Calculated properties

* SiO2(101) (α-cristobalite, 4.9 single silanols/nm²), band of the O-H stretch of weakly hydrogen-bonded OH bonded to Si (the higher in wavenumber of 2 such; 2 modes per cell) at the reacting site after the step Sn-O-H* + HfCl4 → Sn-O-HfCl3* + HCl (earlier: SnCl4 binds at O-H and loses Cl as HCl, then H2O replaces the grafted group's Cl with OH, releasing HCl (three times)), computational cell 1.6 nm² in area: DFT-PBEsol (remark: not checked against measurements; the product may have lower forms; rough, from few k-points) infrared intensity (per cell, summed over both in-plane directions) 550 km/mol
* hydroxylated monoclinic HfO2(-111), with 2.3 terminal OH and 2.3 bridging OH per nm², reaction O-H* + O-Si(SiCl3)Cl2* → (O)2Si(SiCl3)Cl* + HCl (later ligand exchange; following O-H* + Si2Cl6 → O-Si(SiCl3)Cl2* + HCl; the grafted Si is bonded to one OH of the surface; SiCl3 = trichlorosilyl), 1.31 nm² cell: HSE06-D3(BJ)//r2SCAN+rVV10 (remark: r2SCAN+rVV10 missed its lab check on barriers; a surface group had already gained or lost an atom, unlike in the equation; the saddle covers only part of the step; the starting fragment isn't quite the equation's) activation barrier 0.70 eV, overall barrier (largest rise from any state to a later one, desorption included) 1.34 eV